Computed values

With r²SCAN, we obtain for SnCoFe2 (F-43m) a net magnetic moment μ of 1.59 Bohr magnetons per atom.
Calculations on Y5Ge3C (P6_3/mcm) with r²SCAN yield a net magnetic moment μ of 0.00 Bohr magnetons per atom.
With r2SCANh, we obtain for Al8Ga8As8P7N (P1) a net magnetic moment μ of 0.00 Bohr magnetons per atom.
With r²SCAN, we obtain for HfNi4P2 (P42/mnm) a net magnetic moment μ of 0.00 Bohr magnetons per atom.